Calculated properties

We ran r²SCAN+rVV10//rev-vdW-DF2 on cyclo[C(CH2)CCCCHCH]_ad + O_ad → cyclo[C(CH)CCCCHCH]_ad + OH_ad on the (10-15) surface of Ru (remark: the same calculation in rev-vdW-DF2 missed its lab check) and found that its activation barrier from the separately adsorbed reactants is 1.61 eV.
When the step in which adsorbed Mo(CH3)F4 and adsorbed H react to give adsorbed MoF4 and adsorbed CH4 on Mo(110) is calculated with r²SCAN+rVV10//rev-vdW-DF2 (remark: the same calculation in rev-vdW-DF2 missed its lab check; only an estimate, as no saddle converged), the activation barrier from the separately adsorbed reactants is 1.19 eV.